Simulation summary

r²SCAN+rVV10 gives an antipolar Pbca ZrO2 (010) slab in vacuum (4 cation layers) (indexing cell: 10.1 × 5.3 × 5.1 Å, adsorbates: none) (remark: not checked against measurements; the k-mesh can miss a band edge) an E_vac − E_CBM(bulk) averaged over both faces of 4.52 eV.
HSE06 on r²SCAN+rVV10 geometries predicts that an unsupported 6-cation-layer HfO2 (110) slab cleaved from the tetragonal P42/nmc phase (planes indexed using lattice constants 3.6, 3.6, 5.2 Å, after adsorption of 3 H2O on each face of the 26 Å² cell) (remark: not checked against measurements; some molecules are loosely bound and turn easily; sensitive to the arrangement of H; the k-mesh can miss a band edge) has an E_vac − E_CBM(bulk) averaged over both faces of 0.55 eV.